DFT results

MGGAC gives B₄PAsSb₂ in R3m a calculated widest DOS gap near the Fermi level EF of 0.932 eV and a calculated E_gap (HOMO-LUMO) of 0.932 eV.
OFR2 predicts that La₄AgIn in P4/mmm (remark: doubtful: it includes the strain energy of another functional's geometry) has a formation energy per atom of -0.2 eV atom⁻¹.
r²SCAN gives a neutral vacant Te site in La₄As₂TeS in Imma (32-atom cell) a mean density of states in a window of roughly ±0.4 eV centred on EF of 0.478 states/eV per atom.
PET-OMat-S (machine-learned potential) gives MnRu5Al10 in I4mm a volume per atom of 14 Å3/atom.
HSE06 predicts that the (100) surface of beta-TaNO in P21/c (14.7 Å film) has a valence band maximum below the vacuum level of 7.6 eV.
PBEsol predicts that Cu2ZnGeTe4 in I-42m has a volume per atom of 27 Å3/atom.
r2SCAN+SOC gives a neutral vacant Zn site in Zr₃Pd₂Zn in P4mm (24-atom cell, from the pure elements) a formation energy of 1.6 eV.
PBEsol gives RbLiZnO₂ in C2/m a CBM effective mass of 0.33 m₀.
PBEsol predicts that a (110) slab of Tl₅BiTe₄ (about 9 Å thick (on the ordered crystal's own axes), with In for the outermost Tl) has a mean NN distance of 3.051 Å, a vertical height h between the lowest and highest atoms of 7.978 Å and a minimum distance d_min from a substitution site to any atom in the rest of the slab of 3.073 Å.
r²SCAN gives the (010) surface of Be2HgZnS4 in Cm (7.3 Å film) an E_surf of 0.3 J/m^2.
r²SCAN gives a P atom occupying a B lattice site in Ba₂Pd₆BAs in R3̄m (1 in 4) a unit-cell parameter a of 6.142 Å, a lattice parameter c of 18.28 Å, an average bond length at the dopant site (6 nearest neighbors) of 2.322 Å and a relative change in volume per atom of 1.850 %.
DD-r2SCANH gives a Ti atom occupying a Ge lattice site in thortveitite-type scandium pyrogermanate in C2/m (1 in 6) a calculated widest DOS gap near the Fermi level EF of 7.637 eV and a calculated E_gap (HOMO-LUMO) of 7.637 eV.